formula  space group  experiment  theory  remark  result
Zn3Ni4O8  R-3m  -  r2SCAN+U  -  atomic volume 9.8 Å³/atom
Nb3Be2  P4/mbm, #127  -  r²SCAN  -  atomic volume 14.2 Å³/atom
Li3Co3Te2O12  P-1, #2  -  r2SCAN+U  -  computed minimum direct band gap 0.94 eV
Na2Be2AsP  P4mm  -  HSEsol  -  atomic volume 16.2 Å³/atom
Ag2BaGeS4  I-42m, #121  -  r2SCAN+rVV10  -  formation energy from the elements -0.93 eV/atom
GdAu2  P6/mmm  -  r²SCAN  -  formation energy from the elements -0.80 eV/atom
UCuP2  I4/mmm, #139  -  r²SCAN  -  formation energy from the elements -0.80 eV/atom
Zr5Pb2C3  R-3m  -  r²SCAN  -  atomic volume 17.5 Å³/atom
KCuCd3S4  Cm, #8  -  r²SCAN  -  mass density 4.33 g/cm³; cohesive energy of the solid 3.00 eV/atom
Eu3Pb  Pm-3m, #221  -  r²SCAN  -  shear modulus 21.4 GPa; elastic modulus 51 GPa
wulfenite (PbMoO4)  I41/a  formation enthalpy = -1051.9 kJ/mol (wulfenite, 298.15 K)  HSE06+D3  -  formation energy from the elements -1.77 eV/atom
KErO2  R-3m, #166  -  HSE06  4f moments left out  net magnetization 0.00 Bohr magnetons per atom